Computed values

Within r2SCAN+rVV10, polar orthorhombic (Pca21) ZrO2 with Ba on 3.12% of the cation sites and compensating vacancies on 1.56% of the O sites ((001) film at -2% biaxial strain, one quasi-random Zr31BaO63 cell, uniform polarization reversal with oxygen crossing the cation planes, through Pbcm) (remark: this method missed its lab check; real films switch at far lower fields) is found to have an intrinsic coercive field from the maximum slope of the switching path, forward of 17.3 MV/cm and an Ec,int from the path's maximum slope, backward direction of 15.1 MV/cm. Within DFT-HSE06, a substitutional La_Hf defect in an o-Hf0.5Zr0.5O2 stack with TiN(111) contacts on both sides and 5.6×10¹⁴ cm⁻² of additional O (2.8 Å from the electrode's outer plane at interface 1, at a site bonded to 7 O, 6.3×10¹³ per cm²) (remark: one site in one model; run without spin; only its sign was checked against measurements) is found to have an electron injection barrier shift (positive = EWF increase) of 0.14 eV. Within r2SCAN+rVV10, MoO2Cl2 adsorbed on amorphous HfO2 film surface with an areal OH density of 6.7/nm² (slab cell with a surface area of 1.19 nm²) (remark: one patch of a glass that a learned potential made) is found to have a nearest-neighbour distance from the molecule's Mo to surface O of 2.07 Å, a nearest-neighbour distance from the molecule's O to surface Hf of 2.21 Å, a nearest-neighbour distance from the molecule's Cl to surface H of 2.14 Å, a largest Mo-Cl bond stretch on adsorption of 9 % and a net Bader charge on the adsorbed molecule of -0.22 e. The etch step (*O)SiF3 + HF(g) → *OH + SiF4(g) (HF breaking the last Si-O back bond; once the site has reacted with 2 HF) on hydroxylated α-cristobalite SiO2(101) with 4.9 single silanols per nm² (A = 1.63 nm² per surface cell) was studied in HSE06-D3(BJ)//r2SCAN+rVV10 (remark: not checked against measurements), where its adsorption energy before reaction (negative if bound) equals -0.64 eV, its energy change of reaction, separated reactants to products after desorption equals -0.04 eV, its reaction energy ΔE = E(separated products) − E(separated reactants), best site found equals -0.11 eV, its energy of reaction from the isolated reactants to the adsorbed products, without desorption equals -0.31 eV and its product desorption energy equals 0.27 eV. Within DD-PBE0, nitrogen substituting for oxygen in amorphous InGaZnO4 generated with a cooling rate of 270 K/ps (O site originally coordinated by two Zn (1.87, 1.98 Å) and two In (2.08, 2.22 Å), Fermi level at the CBM, relative to ½N2 and ½O2) (remark: a learned potential made the glass; not checked against measurements, and a related check on crystals missed; a single hole may be bound too weakly; one site in one model) is found to have an E_f (q = 0) of 4.98 eV. Within r2SCAN+rVV10//rev-vdW-DF2, the reaction Ru(CH2CHCH2)2(cod)* → Ru(CH2CHCH2)(cod)* + CH2CHCH2* on Ru(0001) (cod: 1,5-cyclooctadiene) (remark: the same calculation in rev-vdW-DF2 missed its lab check; it probably has a faster way to split; only an estimate, as no saddle converged) is found to have a barrier height from the adsorbed reactant to the transition state of 0.46 eV and a transition-state energy referenced to the vapor-phase reactant of -1.43 eV. Within HSE06 on r2SCAN geometries, a Ga atom (bonded to 4 O; 3.48 Å from the defect) at an O vacancy (charge +2; the missing O was bonded to 1 In and 2 Ga; nearest metals In at 2.1 Å, Ga at 2.3 Å, Ga at 2.5 Å, Ga at 2.6 Å and Ga at 3.5 Å) in amorphous 2:3:1 indium-gallium-zinc oxide (remark: such values missed their lab check; a learned potential made the glass) is found to have a ⁷¹Ga quadrupolar coupling constant C_Q of -24.6 MHz. Within HISS, a near-interface O dangling-bond defect (O bonded to two Al) with additional H in a-Al2O3/monolayer MoS2 (in the amorphous Al2O3, 1.8 Å away from interface 1) (remark: one site in one model; shallow levels aren't counted; a lower structure may be missing) is found to have a charge state of lowest formation energy for EF from Ev to Ec of monolayer MoS2 of 0.00 e. The reaction Si-O + HF → Si-F + H-O of one molecule with one Si-O bond in a-SiO2 with OH:Si = 1:6 (Si36O75H6 cell) (single typical site: bond length 1.62 Å, Si under attack with 4 O neighbors, departing O with 2 Si neighbors and a bond angle of 131°) was studied in r2SCAN+rVV10 (remark: barely checked against measurements; the glass is a bond-switching model; probably about 0.2 eV too low, to judge by coupled cluster on molecules; the attacked bond doesn't fully break), where its transition-state energy relative to the gas-phase molecule and pristine glass equals 0.89 eV and its reaction barrier measured from the molecule's most stable state beside the bond equals 0.72 eV. Within r2SCAN+rVV10, HfO2 with the monoclinic P21/c structure, Sr acceptors on 3.12% of the cation sublattice, O-site vacancies (1.56%) providing charge compensation (in-plane cell vectors of the polar phase's (111) plane scaled by -2% biaxial strain, own orientation of lowest energy, one special quasi-random Hf31SrO63 cell) (remark: the monoclinic phase is strongly distorted) is found to have an effective coordination number around Sr of 5.9, a mean interatomic distance from Sr to its bonded neighbors of 2.401 Å, an effective coordination number around Hf of 6.3, a mean interatomic distance from Hf to its bonded neighbors of 2.107 Å, an effective coordination number around O of 3.2 and a mean interatomic distance from O to its bonded neighbors of 2.113 Å. Within HSE06-D3//r2SCAN+rVV10, SiCl4 adsorbed on β-Si3N4(0001) bearing 6.0 Si–H bonds and 6.0 NH groups per nm² (molecular adsorbate, areal density 0.67 nm⁻²) (remark: not checked against measurements) is found to have a binding energy to the surface (negative if bound) of -0.53 eV. Within r2SCAN+rVV10, the etch step (*Si)GeHF2 + HF(g) → *SiH + GeHF3(g) (HF breaking the last Ge-Si back bond) on H-covered Si(111) with one adatom bound to each topmost Si (1.15 nm² slab model) is found to have a ZPE correction to Ea (adsorbed state → TS) of -0.14 eV, a vibrational zero-point correction to the saddle-point energy relative to the infinitely separated reactants of -0.07 eV, a ZPE correction to the reactant adsorption energy of 0.07 eV and a ZPE contribution to the overall reaction energy (reactants and products both separated) of 0.01 eV. The reaction Al-O + CH3OH → Al-OCH3 + H-O of one molecule with one Al-O bond in a-Al2O3 (for a single typical 1.81 Å bond, target Al 4-fold coordinated by O, leaving O 4-fold by Al at 105°, 106° and 109° to the bond) was studied in r2SCAN+rVV10 (remark: a learned potential made the glass; other bonds change too; includes a lasting rearrangement of the glass), where its ZPE(pre-reaction complex) − ZPE(free molecule) − ZPE(empty glass) equals 0.19 eV and its ZPE(products) − ZPE(free reactant molecule) − ZPE(empty glass) equals 0.21 eV. individual Zn atom on a free-standing 1H-WSe2 membrane with a single-atom W vacancy (as adsorbed, incident from above) was studied in r2SCAN+rVV10 (remark: this method missed its lab check), where its out-of-plane position relative to the sheet center plane equals 0.01 Å. A vacancy–nitrogen defect pair (Vac_Ga–N_O) in monoclinic Ga2O3 (charge +3, spin 1/2, on the Ga site with 4 O at a mean 1.84 Å and the O site with 3 Ga at a mean 1.91 Å, about Cs symmetry, nucleus: O with 3 Ga at 1.86 to 1.92 Å, 3.89 Å from the atom with the most spin) was studied in DFT-HSE06, where its p contribution to the site's PAW-sphere spin magnetisation equals 0.006 electrons. H2 adsorbed on bare Pt(111) (1.07 nm² cell) was studied in transition-state theory on optB88-vdW//r2SCAN+rVV10 (remark: not checked against measurements; its electronic state is in doubt), where its lg(k_des/s⁻¹), molecular desorption, T = 150 °C equals 11.2, its lg(k_des/s⁻¹), molecular desorption, T = 250 °C equals 11.2, its lg(k_des/s⁻¹), molecular desorption, T = 350 °C equals 11.2 and its lg(k_des/s⁻¹), molecular desorption, T = 450 °C equals 11.1. Within rev-vdW-DF2 with HSE06 band edges, substitutional Er on the Sn site in tetragonal tin(II) oxide (with the pure elements as reservoirs) (remark: an unsure finite-size correction; the guest's 4f shell is frozen; not checked against measurements) is found to have a defect formation energy with EF halfway between the VBM and CBM of -3.19 eV and a stable charge state q at midgap EF of 1 e. wurtzite Al0.75Sc0.25N with 12.5% Gd on the cation sublattice (fully relaxed, single Al30Sc12Gd6N48 SQS) was studied in DFT (LDA) (remark: the same calculation in r2SCAN+rVV10 missed its lab check), where its ε∞ perpendicular to c equals 5.66 and its ε∞ parallel to c equals 5.92. An isolated 1.84 nm thick (110) slab of tetragonal CuAl2 in I4/mcm (atomic layers: 17, termination: Al on both faces, as-cut spacing to next Al layer: 1.35 Å, adsorbate: ordered F on top face, coverage: 4.9 atoms/nm², temperature: 300 K, transport direction: [001]) was studied in RPBE on rescaled r2SCAN geometries (remark: not checked against measurements), where its Sharvin conductance per unit width with EF shifted by -0.2 eV equals 15.6 G₀/nm, its Sharvin conductance per unit width with EF shifted by -0.1 eV equals 15.2 G₀/nm, its Sharvin conductance per unit width with EF shifted by +0.1 eV equals 16.1 G₀/nm and its Sharvin conductance per unit width with EF shifted by +0.2 eV equals 15.1 G₀/nm. Within ωB97M-V//ωB97X-D3(BJ), I–H bond cleavage on electron attachment to gas-phase HI giving H⁻ and neutral I (remark: not checked against measurements) is found to have a thermodynamic energy threshold E_thr at 0 K of 2.16 eV. Within spin-polarized r2SCAN+rVV10 on geometries relaxed without spin, a thin-film AlN(0001) capacitor (wurtzite phase, SrO-terminated SrRuO3(001) electrodes, short-circuited) (8 cation layers thick, cubic perovskite SrRuO3 strained to match the film, single domain with abrupt interfaces) (remark: the same calculation in HSE06 missed its lab check; an electrode reconstructed; carriers spilled into the film in r2SCAN+rVV10, so barriers and fields reflect a pinned band edge, not the interface) is found to have a conduction-band offset from the electrode Fermi level (P away from the interface) of 5.12 eV, a Schottky barrier for electrons ΦBn (P toward the contact) of 0.04 eV, a p-type SBH (polarization away from the interface) of -0.39 eV and a hole barrier height for polarization directed toward the interface of 4.69 eV. Within r2SCAN with HSE06 band edges, As on Ge's site in diamond-cubic Ge in Fd-3m (remark: this method missed its lab check) is found to have a q_max (stable charge states) of 1 e and a lower end of the stable charge-state range of 0.00 e. Within PBEsol with spin-orbit coupling, an SnS-type monolayer of SnS (at +1% biaxial strain, relaxed from a polar start) (remark: not checked against measurements) is found to have a valence band maximum relative to the vacuum above (at 0.80 of the way from Γ to X) of -4.544 eV and an E_CBM at wave vector 0.80 × ΓY w.r.t. the vacuum above the top surface of -3.299 eV. gaseous Ta(O)H⁻ (doublet, anion of: hydridooxotantalum) was studied in ωB97X-D3(BJ), where its interatomic distance d(Ta-O) equals 1.726 Å, its interatomic distance d(Ta-H) equals 1.840 Å and its H–Ta–O angle equals 110 deg.